Computed values

- SnCdS2 (space group P-6m2), on the lattice of SnHgS2: DFT-LDA (remark: doubtful: the gap is so narrow that the bands may be crossed or inverted) computed smallest direct gap 0.367 eV
- PdHfGe (space group P4/nmm, No. 129): r2SCAN meta-GGA formation energy from the elements -0.32 eV/atom
- Ru2ZrPb3O9 (space group Cmmm, No. 65): DFT (PBEsol) total magnetic moment per atom 0.24 μ_B/atom
- Pb8SnSi (space group Cm, No. 8): PBEsol+D3(BJ) computed band gap E_g 0.00 eV